DFT results

DFT (r2SCAN) run on Ti2PdCu3 in C2/c finished: volume = 14 Å³/atom